* elementary step Si2H6_ad → 2 SiH3_ad on Mo(110) with a Br precoverage of 3.6 × 10¹⁴ atoms/cm², surface cell area 1.12 nm²: harmonic transition-state theory on RPBE//rev-vdW-DF2 (remark: only an estimate, as no saddle converged; further bonds break past the saddle) log10 of the reactive sticking coefficient at 300 °C, neglecting site blocking by the layer 0.0